DFT results

1. otherwise H-terminated Si(110), band of the Ge-Si stretch of SiH3 bonded to Ge (one mode per cell) at the reacting site after the step Si2H6(g) → SiH3* + SiH3* (at two bonded surface atoms (bare Si and bare Ge)), 1.3 nm² cell: rev-vdW-DF2 (remark: the product may have lower forms) ⟨d⟩ of the stretching bonds 2.412 angstrom
2. gas-phase reaction SiF3OH + H2O → SiF2(OH)2 + HF: transition-state theory with Eckart tunneling on PW6B95-D3(BJ)//ωB97X-D3(BJ) (remark: the same calculation in ωB97M-V missed its lab check on rates) log₁₀ of the second-order rate constant (cm³ molecule⁻¹ s⁻¹) in the infinite-pressure limit at 100 °C -27.1, log₁₀ of the second-order rate constant (cm³ molecule⁻¹ s⁻¹) in the infinite-pressure limit at 200 °C -24.4, log₁₀ of the second-order rate constant (cm³ molecule⁻¹ s⁻¹) in the infinite-pressure limit at 300 °C -22.6, log₁₀ of the second-order rate constant (cm³ molecule⁻¹ s⁻¹) in the infinite-pressure limit at 400 °C -21.3
3. rearranged form of amorphous HfO2 with F, then modified (O replaced by 2 F: 1.7 per nm²), recoil ejection of HfF from the surface, kick along the outward normal to the group HfF as a whole, which has 5 Hf-O and 2 Hf-F bonds to the surface and whose Hf lies 3.35 Å below the highest atom, 1.19 nm² cell at 0 K: r2SCAN molecular dynamics (remark: not checked against measurements; it probably comes clear as an ion, and the cost of making it neutral is counted; may be off, as the trajectory didn't conserve energy well; a learned potential made the glass) estimated asymptotic outward kinetic energy of HfF3O for an initial recoil energy of 18.64 eV 0.28 eV
4. amorphous TiSi2O6, one Ar atom, at one cell's bottleneck, in a ring of 2 Ti, 4 Si and 6 O atoms, centred 2.19 Å from the nearest atom of the undisturbed glass, closest contact Ar to O 2.67 Å: transition-state theory on r2SCAN+rVV10 (remark: not checked against measurements; a learned potential made the glass; bonds of the glass change; uncertain by an order of magnitude or more; a real film may be far more permeable) common logarithm of that cell's permeation coefficient in mol/(m s Pa) for a dilute gas at 25 °C -34.0, common logarithm of that cell's permeation coefficient in mol/(m s Pa) for a dilute gas at 200 °C -26.7, common logarithm of that cell's permeation coefficient in mol/(m s Pa) for a dilute gas at 400 °C -23.0, common logarithm of that cell's permeation coefficient in mol/(m s Pa) for a dilute gas at 900 °C -19.2
5. vanadium diphosphide (VP2) (C2/m, No. 12), r2SCAN structure, axes b < c < a: GGA-PBEsol v_F (Fermi-surface average) 2.78 ×10⁵ m/s
6. unmodified copper (110), ordered monolayer of the thiol C4H10S (R-SH → RS* + ½ H2, R = butyl), 3.72 molecules per nm², 1 per cell: rev-vdW-DF2 (remark: this kind of calculation missed its lab check; without the metal adatoms that real thiolates bind; such tilts were far too large) inclination of the molecular tails to the surface normal 55 °
7. interstitial O near the interface of HfO2/SiO2 on Si(001), 0.8 Å into the Si from interface 1, the upper (001) face of Si against SiO2, bonded to 2 Si at charge 0, bonded to 2 Si at charge -2: r²SCAN (remark: one site in one model; one charge is only metastable; the defect moves or rebonds away from this site; not converged with the cell's size; its depth differs with its charge; the same calculation in HSE06 missed its lab check) Fermi energy relative to the Si VBM at which charge states 0 and -1 are equally stable 5.05 eV, Fermi energy relative to the Si VBM at which charge states -1 and -2 are equally stable -3.66 eV
8. NH2/NH-terminated β-Si3N4(0001) (6.0 and 6.0 nm⁻², respectively), etch step (*N)SiF3 + HF(g) + HF(g) → *NH + HF(g) + SiF4(g) (HF breaking the last Si-N back bond, with a second HF as the proton's relay; once the site has reacted with 2 HF; the site also has a dative bond), 1.50 nm² cell: HSE06-D3(BJ)//r2SCAN+rVV10 (remark: r2SCAN+rVV10 missed its lab check on barriers; a higher saddle may lie on the way; a lower path may exist; the reference surface relaxed to a lower form; the saddle covers only a later part of the step; the saddle covers only part of the step) E_a,rev (from the adsorbed products) 2.47 eV
9. reaction of [Co(C2H3O2)(H2O)5]²⁺ with C2H3O2⁻ in water to give [Co(C2H3O2)2(H2O)4]⁺ and H2O, ligand, in any protonation state: acetate: ωB97M-V/SMD//B3LYP-D4 with no outer waters (remark: this method missed its lab check; the method's mean absolute error on like measurements is 9.3 log units) log K for binding at 25 °C 13.6, standard Gibbs energy of reaction (Δ_rG°) at 25 °C -77.6 kJ mol⁻¹
10. hydroxylated α-Al2O3(0001) slab carrying 5.1 terminal OH and 5.1 bridging OH groups per square nanometre, reaction O-H* + MgCp2 → O-Mg(C5H5)* + CpH (first ligand exchange), 1.37 nm² cell: HSE06-D3(BJ)//r2SCAN+rVV10 (remark: not checked against measurements; a ligand has slipped in that state; includes a rearrangement of the surface; other bonds change too) adsorption energy E_ads of the reactant (negative = exothermic) -1.61 eV
11. low-cristobalite SiO2(101) carrying 4.9 single silanol (≡Si–OH) sites per nm², etch step (*O)ZrF3 + H2O(g) → *OH + ZrF3(OH)(g) (H2O breaking the last Zr-O back bond; once the site has reacted with 2 HF; Zr in place of the reacting Si atom; the site also has a dative bond to *OH), 1.63 nm² cell: r2SCAN+rVV10 vacuum-referenced highest occupied eigenvalue of the slab prior to the step -8.51 eV, vacuum-referenced lowest unoccupied eigenvalue of the slab prior to the step -2.16 eV, E_HOMO − E_vac of the slab (after the step, any gaseous product desorbed) -7.87 eV, bottom of the slab's unoccupied states relative to vacuum at the end of the step, with any evolved gas removed -1.40 eV
12. rhombohedral LaAlO3 (R-3c), interstitial H next to interstitial H, charge 0, Ci symmetry, local vibrational mode: the 4th highest of 5, mainly a rattling of the whole H2 molecule: r²SCAN harmonic frequency ω 1011 1/cm
13. silicon carbide (SiC) (F-43m, No. 216), in compression along [110], other stresses relaxed: HSE06 on r2SCAN geometries (remark: past the first instability in r2SCAN; on a coarse k-mesh that may miss the band edges) band-gap energy at the highest point of the r2SCAN stress–strain curve 0.00 eV
14. SiMe3Cl adsorbed on fluorinated monoclinic ZrO2(001), with 7.5 bridging F per nm², coverage 0.93 per nm², intact: rev-vdW-DF2//r2SCAN+rVV10 (remark: not checked against measurements; at best metastable, as a reacted form is lower in r2SCAN+rVV10) adsorption energy, defined as E(adsorbate/surface) − E(surface) − E(free adsorbate) -0.66 eV
15. rutile germanium dioxide, point defect Fe_Ge, in its lowest form at each charge: DD-r2SCAN (remark: the supercell may bias an open shell's anisotropy; not checked against measurements) ∂E^f/∂ε_biax, (001) plane, tensile ε > 0, q = -1, E_F = VBM -97 meV/%, rate of change of formation energy with axial tensile strain, stress applied along [100] only, charge -1, electron chemical potential at the valence band maximum -25 meV/%
16. interstitial Ir in amorphous MgAl2O4, charge +1, mean over cells: DD-PBE0 on r2SCAN geometries (remark: not checked against measurements; a learned potential made the glass; a lower path may be missing) E_m for migration 10 Å away from the lowest-energy site 2.96 eV
17. Ir(111) (clean surface), Si atom (bonded to 4 Br, and to Ir of the surface) of intact adsorbed SiBr4, coverage 0.98 per nm²: r2SCAN ΔSCF on r2SCAN+rVV10 geometries (remark: its lab check passed, but had no case like this; at best metastable, as a reacted form is lower) Si 2p3/2 core-level binding energy (CLBE, Fermi-level reference, aligned to one measured peak) 101.12 eV
18. tantalum nitride (TaN) (P-62m, No. 189), ε-phase structure, in shear on (01-10) along [0001], other stresses relaxed: r²SCAN true shear stress at a shear strain of 1.4% 2.85 GPa, true shear stress at a shear strain of 3.5% 7.07 GPa, true shear stress at a shear strain of 7% 13.8 GPa, true shear stress at a shear strain of 10.5% 19.8 GPa, true shear stress at a shear strain of 14% 24.8 GPa, true shear stress at a shear strain of 17.5% 28.6 GPa
19. unmodified nickel (111), ordered monolayer of the carboxylic acid C9H18O2 (R-COOH → RCOO* + ½ H2, R = octyl), 5.5 molecules per nm², 2 per cell: BEEF-vdW on rev-vdW-DF2 geometries (remark: this kind of calculation missed its lab check; such changes were mostly too negative) work function shift ΔΦ on coating -1.34 eV
20. amorphous In-Ga-Zn oxide (In:Ga:Zn = 1:4:1), Ga atom (bonded to 5 O at 1.83 to 2.18 Å), defect-free, quenched sample 5: LAK on r2SCAN geometries (remark: such values missed their lab check; a learned potential made the glass) ⁷¹Ga quadrupolar coupling constant C_Q 20.5 MHz
21. boron nitride (BN) (F-43m, No. 216), V_B–Si_B pair, charge -1, spin 1/2, about Cs symmetry, nucleus: N with 4 B at 1.56 to 1.58 Å, 2.43 Å from the atom with the most spin, mean of 2 alike: HSE ¹⁴N isotropic hyperfine coupling constant 8.67 MHz, axial part b of the ¹⁴N hyperfine interaction (A∥ = a_iso + 2b) 2.71 MHz, ¹⁴N nuclear quadrupole coupling constant 0.14 MHz, electric field gradient asymmetry parameter 0.06, integrated spin magnetization in the atom's Voronoi volume 0.042 electrons, atomic s spin population ρ_s (PAW sphere) 0.004 electrons
22. Cu-site Sb in amorphous Cu50Zr50, mean over sites: RPBE on r2SCAN geometries (remark: not checked against measurements; a learned potential made the glass; only 1 site gave a value; sites were chosen for an easy hop of the host's atom) migration barrier into a neighboring Cu vacancy 1.79 eV
23. GaN(10-10) with F singly capping each top Ga and H singly capping each top N, after replacing 6.1 N per nm² with 3 F each, reaction N(surface) + 3/2 F2(g) → 3 F(surface) + 1/2 N2(g), 0.99 nm² cell: RPBE//r2SCAN+rVV10 (remark: not checked against measurements) average reaction energy from zero to this coverage -8.33 eV
24. amorphous oxide of Ga and Zn in the atomic ratio 1:1, Ga atom (bonded to 4 O at 1.80 to 1.89 Å), defect-free, quenched sample 4: LAK on r2SCAN geometries (remark: such values missed their lab check; a learned potential made the glass) ⁷¹Ga quadrupolar coupling constant C_Q 18.9 MHz
25. water-solvated [Co(C4H5NO4)(H2O)3] complex, octahedral, quartet, ligand bound by 1 amine N and 2 carboxyl O; ligand, in any protonation state: L-aspartate: ωB97M-V/SMD//B3LYP-D4 with no outer waters Co partial atomic charge (IAO) 1.39 e, intrinsic atomic orbital charge on the L-aspartate ligand -1.63 e, average net charge per water ligand from IAO population analysis 0.08 e, IAO charge on the most positive H 0.433 e, spin population at the Co center 2.77
26. cubic BN (F-43m) with O on 3.12% of the N sites (2.7×10²¹ cm⁻³), periodic array of neutral dopants, at the undoped r2SCAN lattice, no spin-orbit coupling: HSE06 on r2SCAN geometries (remark: this method missed its lab check) Drude effective mass of the dopant-free host with as many conduction electrons, modelled with rigid bands 0.431 m_e, unscreened intraband plasma energy ħω_p of the dopant-free host with the Fermi level rigidly shifted to the same electron density 2.92 eV
27. the aqueous cleavage of the Si-Ge bond of SiH(GeH3)(OH)-GeH3 (a cluster model of SiGe) by HF2⁻ with NH4⁺, 3 further explicit waters, etchant at 1 mol/L, its parts already together, associative path: r2SCAN-D4/SMD//B3LYP-D4 (remark: this method missed its lab check; ωB97M-V's barriers for Ge and SiGe are far above those from measured etch rates) ΔG‡ at 25 °C (maximum rise in G from the reactants or any prior minimum) 52.5 kJ mol⁻¹, log10 k (Eyring, per bond, k in s⁻¹, 25 °C, 1 M preassociated etchant) 3.6
28. aluminum nitride (AlN), Zn_Al–Zn_Al pair, charge 0, spin 1, about Cs symmetry, nucleus: Zn with 4 N at 1.97 to 2.20 Å, part of the defect, 2.2 Å from the atom with the most spin: HSE (remark: sensitive to the k-mesh) zinc-67 nuclear quadrupole coupling constant (NQCC) 51.7 MHz, electric field gradient asymmetry parameter 0.04, integrated spin magnetization in the atom's Voronoi volume 0.049 electrons, atomic s spin population ρ_s (PAW sphere) -0.011 electrons, integrated p spin density inside the atomic PAW sphere 0.018 electrons, d contribution to the site's PAW-sphere spin magnetisation 0.044 electrons
29. the reaction HfCpNCl* → HfCpN* + Cl* on Hf/N-terminated HfN(100): harmonic transition-state theory on optB88-vdW//rev-vdW-DF2 (remark: the same calculation in rev-vdW-DF2 missed its lab check on barriers) log10 k_f(200 °C) in s⁻¹ 4.6, log10 k_f(300 °C) in s⁻¹ 6.0, log10 k_f(400 °C) in s⁻¹ 7.0, base-10 logarithm of the per-site reverse rate constant in s⁻¹ at 300 °C and unit coverages 8.0
30. grain-boundary diffusion of F along the (11-24)[1-100] symmetric tilt boundary of hcp Ru: GGA-PBEsol (remark: the same calculation in r2SCAN missed its lab check) E_seg relative to the most stable bulk Ru site (negative = bound) -1.96 eV
31. a Ga vacancy with added H near the interface of Al2O3 on As-terminated In0.5Ga0.5As(001), 5.4 Å into the In0.5Ga0.5As from interface 1, the upper As-terminated (001) face of In0.5Ga0.5As against Al2O3: r²SCAN (remark: one site in one model; a metastable level in HSE06; the same calculation in HSE06 missed its lab check) E_t − E_v (-1/-2), In0.5Ga0.5As 0.08 eV
32. deposition reaction Ti(C6H6)2 + 2 SiHCl3 + 20 H2 → TiSi2 + 12 CH4 + 6 HCl (solid TiSi2, all other species gaseous): optB88-vdW//rev-vdW-DF2 (remark: this method missed its lab check, putting depositions too far uphill) reaction energy without zero-point or thermal corrections -9.21 eV, Gibbs free energy change at 200 °C for gaseous reactants and products each at 1 bar -4.48 eV, Gibbs free energy change at 300 °C for gaseous reactants and products each at 1 bar -4.07 eV, Gibbs free energy change at 400 °C for gaseous reactants and products each at 1 bar -3.59 eV